Computed values

When substitutional cobalt on the aluminum site in monoclinic ScAl7N8 (Cm, No. 8) (ordered alloy, Wyckoff position 2a, coordinated by 4 N at an average distance of 1.91 Å) is calculated with DD-RSH-CAM (remark: the carriers may be the host's own; a charge may not be stable; this method missed its lab check), the q_max (stable charge states) is 4 e.

When substitutional sodium on the silicon site in zincblende GeSi (F-43m, No. 216) is calculated with r2SCAN with HSE06 band edges (remark: a further charge may be stable), the q_max (stable charge states) is 0.00 e and the q_min (lowest stable charge state) is -2 e.

We ran DD-RSH-CAM on substitutional antimony on the zinc site in ZnSe (zinc selenide) (remark: a charge may not be stable; a further charge may be stable) and found that its q_max (stable charge states) is 3 e.

When the fluorine interstitial in orthorhombic HfZrO4 (HZO) (Cmmm, No. 65) is calculated with DD-RSH-CAM (remark: a lower state may be missing; the guest may have taken a host atom's site; this method missed its lab check), the q_max (stable charge states) is 1 e.